Calculated properties

Ga5In3Te2Se2S4 in P3m1 was studied in LDA (remark: doubtful: it includes the strain energy of another functional's geometry), where its mixing energy relative to In4TeSeS2 and Ga4TeSeS2 in the P3m1 structure equals 26.78 meV/atom.

Within PBE+D3(BJ), Ga3InTeSeS2 in P3m1 (remark: doubtful: the cell and its end members may not have kept one structure) is found to have a mixing energy relative to In4TeSeS2 and Ga4TeSeS2 in the P3m1 structure of 3.148 meV/atom.